DFT results

At the the RPA on formation and cohesion (on r2SCAN's orbitals) level, P₅Se₃Zr₄ in P4mm, #99 (remark: from hcp Zr) shows a RPA formation energy of -1.20 eV per atom.